First-principles data

Calculations on GaAl$_3$PAs$_3$ in Amm2, orthorhombic ((001)-plane biaxial strain: +3%) with PBEsol yield a V/N of 22.8 Å³/atom.
With PBEsol, we obtain for Nb4B2SnTe in P-6m2 a softest optical mode frequency at q = 0 (negative if unstable) of 88.94 cm^-1.
Calculations on Ru$_4$CuAl$_5$ in P4/mmm, tetragonal with HSE06 yield a D(E) averaged from about 0.2 eV below to about 0.2 eV above E$_F$ of 0.379 states/eV per atom.
Calculations on TaAsO$_5$ in P4/nmm, tetragonal with r2SCAN yield a ⟨ε$_∞$⟩ of 3.967, a long-wavelength refractive index n$_∞$ averaged over polarisation directions of 1.992 and a Δn (n$_e$ − n$_o$) of 0.034.
With HSE06, we obtain for SrCu2P4 in I4/mmm (remark: doubtful: it includes the strain energy of another functional's geometry) a formation energy per atom of -0.41 eV per atom.
With EV93, we obtain for In$_4$TeSe$_2$S in Pm, monoclinic a hole effective mass m$_h$* harmonically averaged over directions of 0.304 m_e.
Calculations on Sc$_2$O in P-3m1, trigonal with rMS-RPBEl yield a V/N of 16.1 Å³/atom.
With HSE06, we obtain for MgRuSn in Pmmm, orthorhombic a softest optical mode frequency at q = 0 (negative if unstable) of 129.0 cm^-1.
Calculations on YCuOSe in P4/nmm, tetragonal with r2SCAN yield a formation energy per atom of -2.22 eV per atom.
With GAM, we obtain for CdB$_2$SiO$_6$ in R-3, rhombohedral (same cell size and shape as CdB$_2$GeO$_6$) a ⟨ε$_∞$⟩ of 3.349, a long-wavelength refractive index n$_∞$ averaged over polarisation directions of 1.830 and a Δn (n$_e$ − n$_o$) of -0.105.
With r2SCAN, we obtain for Pb$_4$S$_2$SeTe in I-4m2, tetragonal (at 1.5 GPa) a V/N of 28.8 Å³/atom.
Calculations on CaPd2Pb in Immm with HISS yield a V/N of 20.0 Å³/atom.
With LDA, we obtain for Sc$_4$InGaN$_6$ in P2/m, monoclinic a theoretical energy gap of 0.78 eV.
Calculations on Ir2CuGa in Fm-3m with PET-OMat-S (machine-learned potential) yield a modulus of rigidity (Hill average) of 87.29 GPa, a VRH Young's modulus of 232.2 GPa, an elastic stiffness coefficient c$_{11}$ of 300.4 GPa, an elastic stiffness coefficient c$_{12}$ of 190.9 GPa, an elastic stiffness coefficient c$_{44}$ of 119.3 GPa and a ν (Hill average) of 0.330.
With HSE06, we obtain for MgZr$_3$N in Pmmm, orthorhombic (remark: without LO-TO splitting) a highest optical phonon frequency at Γ of 588 cm^-1.
With r2SCAN, we obtain for VInPF$_6$ in P3, trigonal a softest optical mode frequency at q = 0 (negative if unstable) of 66.95 cm^-1.